Compound  Case  Method  Remark  Quadrupole coupling C_Q of ¹¹⁵In [MHz]  Field-gradient asymmetry η
a-InGaZnO₄ at a low density of 4.75 g/cm³  In atom (bonded to 5 O; 3.92 Å from the defect) at an O vacancy holding one H (charge -1; as H on metal; the missing O was bonded to 3 In; nearest metals In at 2.0 Å, In at 2.6 Å, In at 2.9 Å, Zn at 3.1 Å and In at 3.6 Å)  DFT-r2SCAN  such values missed their lab check, which had only other elements; a learned potential made the glass; metals trap two of the electrons, and in HSE06 such forms are almost never as stable as charge +1  234  0.64